PBEsol predicts that Ru<sub>2</sub>Rh in Cmcm, No. 63 has an electronic DOS in a window of about ±0.2 eV centered on the Fermi energy of 0.859 states/eV per atom.

RPBE predicts that bcc W has an electronic DOS in a window of about ±0.2 eV centered on the Fermi energy of 0.448 states/eV per atom and an average band velocity magnitude at E<sub>F</sub> of 8.014 10⁵ m/s.

WC predicts that RuRhAl<sub>2</sub> in P4/mmm, No. 123 has an electronic DOS in a window of about ±0.2 eV centered on the Fermi energy of 0.397 states/eV per atom and an average band velocity magnitude at E<sub>F</sub> of 5.897 10⁵ m/s.

PBE predicts that Ni4GeSi3 in Pm has an electronic DOS in a window of about ±0.2 eV centered on the Fermi energy of 0.300 states/eV per atom.

PBEsol gives Pb<sub>3</sub>Ga<sub>5</sub> in C222, No. 21 (on the lattice of Pb3Sn5) (remark: doubtful: a control may not isolate what it is meant to, or may not be quite as described) an electronic DOS in a window of about ±0.2 eV centered on the Fermi energy of 0.536 states/eV per atom.

SCAN predicts that TaVCN in R3m, No. 160 has an electronic DOS in a window of about ±0.2 eV centered on the Fermi energy of 0.411 states/eV per atom and an average band velocity magnitude at E<sub>F</sub> of 4.815 10⁵ m/s.

r²SCAN gives a two-dimensional (2D) nanosheet of WReS<sub>4</sub> (+1% uniaxial strain in its plane, at right angles to a shortest lattice vector) an electronic DOS in a window of about ±0.2 eV centered on the Fermi energy of 0.419 states/eV per atom.

PBE gives Hf<sub>2</sub>CoNi<sub>2</sub>Si<sub>4</sub> in Imm2, No. 44 (at 3 GPa) an electronic DOS in a window of about ±0.2 eV centered on the Fermi energy of 0.662 states/eV per atom.

revPBE+D3(BJ) predicts that rhombohedral Sb (remark: doubtful) has an electronic DOS in a window of about ±0.2 eV centered on the Fermi energy of 0.103 states/eV per atom.

PBE predicts that GeSe<sub>2</sub> in P-3m1, No. 164 has an electronic DOS in a window of about ±0.2 eV centered on the Fermi energy of 0.290 states/eV per atom and an average band velocity magnitude at E<sub>F</sub> of 3.273 10⁵ m/s.

TPSS predicts that Hf4CN3 in Pm-3m has an electronic DOS in a window of about ±0.2 eV centered on the Fermi energy of 0.257 states/eV per atom.

PBE gives a two-dimensional (2D) nanosheet of MoSnS<sub>2</sub>Te<sub>2</sub> an electronic DOS in a window of about ±0.2 eV centered on the Fermi energy of 0.416 states/eV per atom.

LAK gives Fe<sub>2</sub>CoNi in Pmmm, No. 47 (-0.5% uniaxial strain along [010]) an electronic DOS in a window of about ±0.2 eV centered on the Fermi energy of 0.799 states/eV per atom, an average band velocity magnitude at E<sub>F</sub> of 3.416 10⁵ m/s, a spin polarization near E<sub>F</sub> of -69.15 % and a largest on-site spin moment of 2.905 μB.

TPSS gives CaCu5-type LaCu<sub>5</sub> an electronic DOS in a window of about ±0.2 eV centered on the Fermi energy of 0.662 states/eV per atom.

PBEsol+D3(BJ) gives L10 CuAu an electronic DOS in a window of about ±0.2 eV centered on the Fermi energy of 0.281 states/eV per atom.

PBEsol gives a two-dimensional (2D) nanosheet of HfWSe<sub>2</sub>Te<sub>2</sub> an electronic DOS in a window of about ±0.2 eV centered on the Fermi energy of 0.568 states/eV per atom.